When an aluminum-on-beryllium substitution (AlBe) in tetragonal BeGeP2 (I-42d) (defect formation energy minimized over growth conditions) is calculated with r2SCAN with HSE06 band edges (remark: further charges may be stable), the defect formation energy at mid-gap is 0.26 eV.
We ran r2SCAN with HSE06 band edges on antisite silver on the strontium sublattice (AgSr) in hexagonal SrAgP (P6_3/mmc) (defect formation energy minimized over growth conditions) (remark: further charges may be stable) and found that its defect formation energy at mid-gap is 0.68 eV.
When a lanthanum-on-calcium substitution (LaCa) in diopside (calcium magnesium disilicate) (C2/c) (defect formation energy minimized over growth conditions) is calculated with r2SCAN with HSE06 band edges (remark: further charges may be stable), the defect formation energy at mid-gap is -0.36 eV.
We ran r2SCAN+rVV10 with HSE06 band edges on a chlorine-on-fluorine substitution (ClF) in trigonal RhSF (P3m1) (defect formation energy minimized over growth conditions) and found that its defect formation energy at mid-gap is 0.39 eV.